Compound & Space group & System & Theory & Remark & Net spin moment of the cell [μB] \\
\hline
cubic Rb$_{3}$CrH$_{6}$ & Fm$\bar{3}$m & strontium incorporated on the rubidium sublattice (12-fold site), site fraction 1/12 & hybrid DFT (HSE06) & doubtful & 11 \\